DFT results

When the surface reaction CH3C(CH2)CHC(CH2)CH2(ads) + O(ads) → CH3C(CH)CHC(CH2)CH2(ads) + OH(ads) on Ru(10-15) is calculated with rev-vdW-DF2 (remark: this method missed its lab check), the transition-state energy relative to the separately adsorbed reactants is 2.13 eV.